DFT results

Calculations on barium thallium oxide (Ba2Tl2O5) (Ima2) with r²SCAN yield a reflectance R at λ = 589 nm of 18.52 %, a refractive index at a wavelength of 589 nm of 2.443, an optical constant k at λ = 589 nm of 0.374, a refractive index at a wavelength of 193 nm of 1.973 and an optical constant k at λ = 193 nm of 0.718. Calculations on C9H3BCl4F2N2 (P-1) (external pressure of 3 GPa) with HISS yield a computed electronic band gap of 2.21 eV.